Simulation summary

[PET-OMAD-S+D3(BJ) (machine-learned potential)] cubic Ag4Br3Cl in Pm-3m, No. 221: energy of mixing from AgCl and AgBr in the Fm-3m structure = 4.421 meV/atom